Simulation summary

Formula	Symmetry	System	Functional	Remark	Result
bixbyite In₂O₃	-	interstitial Ag diffusion, path: the lowest for long-range travel, charge +1	r2SCAN meta-GGA	not checked against measurements	migration barrier at a hydrostatic volume change of -1.5% 1.304 eV; migration barrier at a hydrostatic volume change of +1.5% 1.176 eV; migration barrier at -2% biaxial strain in the (001) plane in the most favourable orientation 1.220 eV; migration barrier at +2% biaxial strain in the (001) plane in the most favourable orientation 1.018 eV; migration barrier at -1% strain under uniaxial stress along [110] in the most favourable orientation 1.218 eV; migration barrier at +1% strain under uniaxial stress along [110] in the most favourable orientation 1.226 eV
orthorhombic NiSi	Pnma	migration of the Pt_{Ni}–v_{Ni} pair, path: the lowest for long-range travel along one line	DFT (PBEsol)	a rival form or path lies close; not checked against measurements	migration barrier at a hydrostatic volume change of -1.5% 2.561 eV; migration barrier at a hydrostatic volume change of +1.5% 2.455 eV; migration barrier at -2% biaxial strain in the (001) plane 2.448 eV; migration barrier at +2% biaxial strain in the (001) plane 2.406 eV; migration barrier at -1% strain under uniaxial stress along [100] 2.477 eV; migration barrier at +1% strain under uniaxial stress along [100] 2.523 eV
WC-type TaN	-	migration of the Mg_{Ta}–v_{Ta} pair, path: the lowest for long-range travel within one plane	DFT (PBEsol)	not checked against measurements	migration barrier at a hydrostatic volume change of -1.5% 3.128 eV; migration barrier at a hydrostatic volume change of +1.5% 3.121 eV; migration barrier at -2% biaxial strain in the (001) plane 3.168 eV; migration barrier at +2% biaxial strain in the (001) plane 3.012 eV; migration barrier at -1% strain under uniaxial stress along [100] in the most favourable orientation 3.079 eV; migration barrier at +1% strain under uniaxial stress along [100] in the most favourable orientation 3.083 eV
m-ZrO₂	-	interstitial La diffusion, path: the lowest for long-range travel along one line, charge +3	r2SCAN meta-GGA	a rival form or path lies close; not checked against measurements	migration barrier at a hydrostatic volume change of -1.5% 1.827 eV; migration barrier at a hydrostatic volume change of +1.5% 1.978 eV; migration barrier at +2% biaxial strain in the (001) plane 2.194 eV; migration barrier at -1% strain under uniaxial stress along [100] 1.841 eV; migration barrier at +1% strain under uniaxial stress along [100] 1.968 eV
cubic diamond (C)	-	interstitial Al diffusion, path: the lowest for long-range travel, charge +1	r2SCAN meta-GGA	this method missed its lab check	migration barrier at a hydrostatic volume change of -1.5% 0.539 eV; migration barrier at a hydrostatic volume change of +1.5% 0.441 eV; migration barrier at -2% biaxial strain in the (001) plane in the most favourable orientation 0.633 eV; migration barrier at +2% biaxial strain in the (001) plane in the most favourable orientation 0.420 eV; migration barrier at -1% strain under uniaxial stress along [110] in the most favourable orientation 0.434 eV; migration barrier at +1% strain under uniaxial stress along [110] in the most favourable orientation 0.406 eV
diamond cubic Si	Fd-3m	F migration by the interstitial mechanism, path: the lowest for long-range travel, charge -1	r2SCAN meta-GGA	this method missed its lab check	migration barrier at a hydrostatic volume change of -1.5% 0.615 eV; migration barrier at a hydrostatic volume change of +1.5% 0.605 eV; migration barrier at -2% biaxial strain in the (001) plane in the most favourable orientation 0.607 eV; migration barrier at +2% biaxial strain in the (001) plane in the most favourable orientation 0.589 eV; migration barrier at -1% strain under uniaxial stress along [110] in the most favourable orientation 0.574 eV; migration barrier at +1% strain under uniaxial stress along [110] in the most favourable orientation 0.569 eV
monoclinic HfO₂	P2₁/c	interstitial C diffusion, path: the lowest for long-range travel along one line, charge +4	r2SCAN meta-GGA	a rival form or path lies close; not checked against measurements	migration barrier at a hydrostatic volume change of -1.5% 0.427 eV; migration barrier at a hydrostatic volume change of +1.5% 0.821 eV; migration barrier at -2% biaxial strain in the (001) plane 0.861 eV; migration barrier at +2% biaxial strain in the (001) plane 0.496 eV; migration barrier at -1% strain under uniaxial stress along [100] 0.444 eV; migration barrier at +1% strain under uniaxial stress along [100] 0.850 eV
A-type La₂O₃	-	migration of the N_{O}–v_{O} pair, path: the lowest for long-range travel within one plane, charge -1	r2SCAN meta-GGA	a rival form or path lies close; not checked against measurements	migration barrier at a hydrostatic volume change of -1.5% 1.759 eV; migration barrier at a hydrostatic volume change of +1.5% 1.675 eV; migration barrier at -2% biaxial strain in the (001) plane 1.638 eV; migration barrier at -1% strain under uniaxial stress along [100] in the most favourable orientation 1.696 eV; migration barrier at +1% strain under uniaxial stress along [100] in the most favourable orientation 1.710 eV
corundum (Al₂O₃)	-	migration of the N_{O}–v_{O} pair, path: the lowest for long-range travel, charge +1	r2SCAN meta-GGA	a rival form or path lies close; not checked against measurements	migration barrier at a hydrostatic volume change of -1.5% 2.804 eV; migration barrier at a hydrostatic volume change of +1.5% 2.513 eV; migration barrier at -2% biaxial strain in the (001) plane 3.205 eV; migration barrier at +2% biaxial strain in the (001) plane 2.154 eV; migration barrier at -1% strain under uniaxial stress along [100] in the most favourable orientation 2.724 eV; migration barrier at +1% strain under uniaxial stress along [100] in the most favourable orientation 2.577 eV
beta-Si₃N₄	-	interstitial C diffusion, path: the lowest for long-range travel along one line, charge -2	r2SCAN meta-GGA	not checked against measurements	migration barrier at a hydrostatic volume change of -1.5% 1.609 eV; migration barrier at a hydrostatic volume change of +1.5% 1.694 eV; migration barrier at -2% biaxial strain in the (001) plane 1.532 eV; migration barrier at +2% biaxial strain in the (001) plane 1.753 eV; migration barrier at -1% strain under uniaxial stress along [100] in the most favourable orientation 1.613 eV; migration barrier at +1% strain under uniaxial stress along [100] in the most favourable orientation 1.691 eV
GaP	-	interstitial Mg diffusion, path: the lowest for long-range travel, charge +2	r2SCAN meta-GGA	not checked against measurements	migration barrier at a hydrostatic volume change of -1.5% 1.063 eV; migration barrier at a hydrostatic volume change of +1.5% 1.012 eV; migration barrier at -2% biaxial strain in the (001) plane in the most favourable orientation 1.070 eV; migration barrier at +2% biaxial strain in the (001) plane in the most favourable orientation 0.992 eV; migration barrier at -1% strain under uniaxial stress along [110] in the most favourable orientation 1.024 eV; migration barrier at +1% strain under uniaxial stress along [110] in the most favourable orientation 1.007 eV
C-type Sc₂O₃	-	interstitial H diffusion, path: the lowest for long-range travel, charge +1	r2SCAN meta-GGA	not checked against measurements	migration barrier at a hydrostatic volume change of -1.5% 0.934 eV; migration barrier at a hydrostatic volume change of +1.5% 0.907 eV; migration barrier at -2% biaxial strain in the (001) plane in the most favourable orientation 0.896 eV; migration barrier at +2% biaxial strain in the (001) plane in the most favourable orientation 0.850 eV; migration barrier at -1% strain under uniaxial stress along [110] in the most favourable orientation 0.923 eV; migration barrier at +1% strain under uniaxial stress along [110] in the most favourable orientation 0.907 eV
Rh	-	vacancy-mediated Rh self-diffusion, path: a nearest-neighbour hop	DFT (PBEsol)	this method missed its lab check	migration barrier at a hydrostatic volume change of -1.5% 2.083 eV; migration barrier at a hydrostatic volume change of +1.5% 1.927 eV; migration barrier at -2% biaxial strain in the (111) plane in the most favourable orientation 2.081 eV; migration barrier at +2% biaxial strain in the (111) plane in the most favourable orientation 1.804 eV; migration barrier at -1% strain under uniaxial stress along [100] in the most favourable orientation 1.961 eV; migration barrier at +1% strain under uniaxial stress along [100] in the most favourable orientation 1.868 eV
Ag	-	migration of the Pd_{Ag}–v_{Ag} pair, path: the lowest for long-range travel	DFT (PBEsol)	a rival form or path lies close; this method missed its lab check	migration barrier at a hydrostatic volume change of -1.5% 1.161 eV; migration barrier at a hydrostatic volume change of +1.5% 1.097 eV; migration barrier at -2% biaxial strain in the (111) plane in the most favourable orientation 1.151 eV; migration barrier at +2% biaxial strain in the (111) plane in the most favourable orientation 1.071 eV; migration barrier at -1% strain under uniaxial stress along [100] in the most favourable orientation 1.101 eV; migration barrier at +1% strain under uniaxial stress along [100] in the most favourable orientation 1.065 eV
rocksalt ZrN	-	interstitial C diffusion, path: the lowest for long-range travel	DFT (PBEsol)	not checked against measurements	migration barrier at a hydrostatic volume change of -1.5% 2.175 eV; migration barrier at a hydrostatic volume change of +1.5% 2.152 eV; migration barrier at -2% biaxial strain in the (001) plane 2.198 eV; migration barrier at +2% biaxial strain in the (001) plane 2.139 eV; migration barrier at -1% strain under uniaxial stress along [100] 2.171 eV; migration barrier at +1% strain under uniaxial stress along [100] 2.161 eV
fluorite-type CoSi₂	-	migration of the Pt_{Co}–v_{Co} pair, path: the lowest for long-range travel	DFT (PBEsol)	a rival form or path lies close; not checked against measurements	migration barrier at a hydrostatic volume change of -1.5% 2.952 eV; migration barrier at a hydrostatic volume change of +1.5% 2.727 eV; migration barrier at -2% biaxial strain in the (001) plane in the most favourable orientation 2.872 eV; migration barrier at +2% biaxial strain in the (001) plane in the most favourable orientation 2.728 eV; migration barrier at -1% strain under uniaxial stress along [100] in the most favourable orientation 2.843 eV; migration barrier at +1% strain under uniaxial stress along [100] in the most favourable orientation 2.787 eV
GaN	-	interstitial Co diffusion, path: the lowest for long-range travel within one plane, charge +2	r2SCAN meta-GGA	the supercell may bias an open shell's anisotropy; not checked against measurements	migration barrier at a hydrostatic volume change of -1.5% 1.266 eV; migration barrier at a hydrostatic volume change of +1.5% 1.123 eV; migration barrier at -2% biaxial strain in the (001) plane 1.194 eV; migration barrier at +2% biaxial strain in the (001) plane 1.154 eV; migration barrier at -1% strain under uniaxial stress along [100] in the most favourable orientation 1.155 eV; migration barrier at +1% strain under uniaxial stress along [100] in the most favourable orientation 1.169 eV
alpha-quartz SiO2	P3221	V migration by the interstitial mechanism, path: the lowest for long-range travel along one line, charge +2	r2SCAN meta-GGA	the supercell may bias an open shell's anisotropy; not checked against measurements	migration barrier at a hydrostatic volume change of -1.5% 0.544 eV; migration barrier at a hydrostatic volume change of +1.5% 0.551 eV; migration barrier at -2% biaxial strain in the (001) plane 0.490 eV; migration barrier at +2% biaxial strain in the (001) plane 0.571 eV; migration barrier at -1% strain under uniaxial stress along [100] in the most favourable orientation 0.542 eV; migration barrier at +1% strain under uniaxial stress along [100] in the most favourable orientation 0.538 eV
InGaZnO4	P2/m	As migration by the interstitial mechanism, with its cations ordered, path: the lowest for long-range travel along one line, charge +3	r2SCAN meta-GGA	a rival form or path lies close; not checked against measurements	migration barrier at a hydrostatic volume change of -1.5% 1.496 eV; migration barrier at a hydrostatic volume change of +1.5% 1.482 eV; migration barrier at -2% biaxial strain in the (001) plane 1.805 eV; migration barrier at +2% biaxial strain in the (001) plane 1.191 eV; migration barrier at -1% strain under uniaxial stress along [100] 1.563 eV; migration barrier at +1% strain under uniaxial stress along [100] 1.433 eV
Mo	Im-3m	H migration by the interstitial mechanism, path: the lowest for long-range travel	DFT (PBEsol)	this method missed its lab check	migration barrier at a hydrostatic volume change of -1.5% 0.166 eV; migration barrier at a hydrostatic volume change of +1.5% 0.162 eV; migration barrier at -2% biaxial strain in the (110) plane in the most favourable orientation 0.144 eV; migration barrier at +2% biaxial strain in the (110) plane in the most favourable orientation 0.079 eV; migration barrier at -1% strain under uniaxial stress along [100] in the most favourable orientation 0.150 eV; migration barrier at +1% strain under uniaxial stress along [100] in the most favourable orientation 0.131 eV
rhombohedral perovskite LaAlO₃	-	interstitial N diffusion, path: the lowest for long-range travel, charge -1	r2SCAN meta-GGA	rough, as the host's stress is far from linear; a rival form or path lies close; not checked against measurements	migration barrier at a hydrostatic volume change of -1.5% 1.205 eV; migration barrier at a hydrostatic volume change of +1.5% 1.146 eV; migration barrier at +2% biaxial strain in the (001) plane 1.173 eV; migration barrier at -1% strain under uniaxial stress along [100] in the most favourable orientation 1.288 eV
Cu	-	migration of the Si_{Cu}–v_{Cu} pair, path: the lowest for long-range travel	DFT (PBEsol)	a rival form or path lies close; this method missed its lab check	migration barrier at a hydrostatic volume change of -1.5% 0.749 eV; migration barrier at a hydrostatic volume change of +1.5% 0.694 eV; migration barrier at -2% biaxial strain in the (111) plane in the most favourable orientation 0.739 eV; migration barrier at +2% biaxial strain in the (111) plane in the most favourable orientation 0.664 eV; migration barrier at -1% strain under uniaxial stress along [100] in the most favourable orientation 0.704 eV; migration barrier at +1% strain under uniaxial stress along [100] in the most favourable orientation 0.670 eV
beta-Ga₂O₃	C2/m	migration of the Si_{Ga}–v_{Ga} pair, path: the lowest for long-range travel within one plane, charge -2	r2SCAN meta-GGA	depends on the cell's size; a rival form or path lies close; not checked against measurements	migration barrier at a hydrostatic volume change of -1.5% 3.186 eV; migration barrier at a hydrostatic volume change of +1.5% 3.071 eV; migration barrier at -2% biaxial strain in the (001) plane 3.442 eV; migration barrier at +2% biaxial strain in the (001) plane 2.896 eV; migration barrier at -1% strain under uniaxial stress along [100] 3.116 eV; migration barrier at +1% strain under uniaxial stress along [100] 3.155 eV
hcp Co	P63/mmc	Ru migration by the vacancy mechanism, path: the lowest for long-range travel, on Co's site, paired with a vacancy of Co	RPBE	a rival form or path lies close; this method missed its lab check	migration barrier at a hydrostatic volume change of -1.5% 0.861 eV; migration barrier at a hydrostatic volume change of +1.5% 0.793 eV; migration barrier at -2% biaxial strain in the (001) plane 0.871 eV; migration barrier at +2% biaxial strain in the (001) plane 0.764 eV; migration barrier at -1% strain under uniaxial stress along [100] in the most favourable orientation 0.790 eV; migration barrier at +1% strain under uniaxial stress along [100] in the most favourable orientation 0.793 eV
bcc Ta	-	migration of the Cu_{Ta}–v_{Ta} pair, path: the lowest for long-range travel	DFT (PBEsol)	this method missed its lab check	migration barrier at a hydrostatic volume change of -1.5% 1.096 eV; migration barrier at a hydrostatic volume change of +1.5% 1.009 eV; migration barrier at -2% biaxial strain in the (110) plane in the most favourable orientation 1.083 eV; migration barrier at +2% biaxial strain in the (110) plane in the most favourable orientation 0.973 eV; migration barrier at -1% strain under uniaxial stress along [100] in the most favourable orientation 1.067 eV; migration barrier at +1% strain under uniaxial stress along [100] in the most favourable orientation 1.055 eV
4H-SiC	-	interstitial Fe diffusion, path: the lowest for long-range travel within one plane, charge +2	r2SCAN meta-GGA	a change of spin could lower the barrier; a rival form or path lies close; the supercell may bias an open shell's anisotropy; not checked against measurements	migration barrier at a hydrostatic volume change of -1.5% 2.674 eV; migration barrier at a hydrostatic volume change of +1.5% 2.266 eV; migration barrier at -2% biaxial strain in the (001) plane 2.762 eV; migration barrier at +2% biaxial strain in the (001) plane 2.122 eV; migration barrier at -1% strain under uniaxial stress along [100] in the most favourable orientation 2.460 eV; migration barrier at +1% strain under uniaxial stress along [100] in the most favourable orientation 2.335 eV
ZnO	-	interstitial B diffusion, path: the lowest for long-range travel within one plane, charge +3	r2SCAN meta-GGA	not checked against measurements	migration barrier at a hydrostatic volume change of -1.5% 1.187 eV; migration barrier at a hydrostatic volume change of +1.5% 1.284 eV; migration barrier at -2% biaxial strain in the (001) plane 1.107 eV; migration barrier at +2% biaxial strain in the (001) plane 1.335 eV; migration barrier at -1% strain under uniaxial stress along [100] in the most favourable orientation 1.221 eV; migration barrier at +1% strain under uniaxial stress along [100] in the most favourable orientation 1.256 eV
ordered Hf₀.₅Zr₀.₅O₂	Pc	interstitial P diffusion, an ordered alloy, path: the lowest for long-range travel along one line, charge -1	r2SCAN meta-GGA	a rival form or path lies close; not checked against measurements	migration barrier at a hydrostatic volume change of -1.5% 0.642 eV; migration barrier at a hydrostatic volume change of +1.5% 0.546 eV; migration barrier at -1% strain under uniaxial stress along [100] 0.629 eV; migration barrier at +1% strain under uniaxial stress along [100] 0.554 eV
Ir	-	migration of the Ta_{Ir}–v_{Ir} pair, path: the lowest for long-range travel	DFT (PBEsol)	a rival form or path lies close; this method missed its lab check	migration barrier at a hydrostatic volume change of -1.5% 2.834 eV; migration barrier at a hydrostatic volume change of +1.5% 2.603 eV; migration barrier at -2% biaxial strain in the (111) plane in the most favourable orientation 2.817 eV; migration barrier at +2% biaxial strain in the (111) plane in the most favourable orientation 2.400 eV; migration barrier at -1% strain under uniaxial stress along [100] in the most favourable orientation 2.642 eV; migration barrier at +1% strain under uniaxial stress along [100] in the most favourable orientation 2.532 eV
AlN	-	interstitial P diffusion, path: the lowest for long-range travel, charge -1	r2SCAN meta-GGA	not checked against measurements	migration barrier at a hydrostatic volume change of -1.5% 1.460 eV; migration barrier at a hydrostatic volume change of +1.5% 1.439 eV; migration barrier at -2% biaxial strain in the (001) plane 1.561 eV; migration barrier at +2% biaxial strain in the (001) plane 1.301 eV; migration barrier at -1% strain under uniaxial stress along [100] in the most favourable orientation 1.375 eV; migration barrier at +1% strain under uniaxial stress along [100] in the most favourable orientation 1.389 eV
rocksalt TaC	-	interstitial B diffusion, path: the lowest for long-range travel	DFT (PBEsol)	a rival form or path lies close; not checked against measurements	migration barrier at a hydrostatic volume change of -1.5% 1.579 eV; migration barrier at a hydrostatic volume change of +1.5% 1.407 eV; migration barrier at +2% biaxial strain in the (001) plane in the most favourable orientation 1.117 eV; migration barrier at -1% strain under uniaxial stress along [100] in the most favourable orientation 1.420 eV; migration barrier at +1% strain under uniaxial stress along [100] in the most favourable orientation 1.391 eV
Nb	-	vacancy-mediated Nb self-diffusion, path: a nearest-neighbour hop	DFT (PBEsol)	this method makes the host too soft in shear; an unconfirmed saddle; this method missed its lab check	migration barrier at a hydrostatic volume change of -1.5% 0.410 eV; migration barrier at a hydrostatic volume change of +1.5% 0.414 eV; migration barrier at -2% biaxial strain in the (110) plane in the most favourable orientation 0.315 eV; migration barrier at +2% biaxial strain in the (110) plane in the most favourable orientation 0.347 eV; migration barrier at -1% strain under uniaxial stress along [100] in the most favourable orientation 0.401 eV; migration barrier at +1% strain under uniaxial stress along [100] in the most favourable orientation 0.400 eV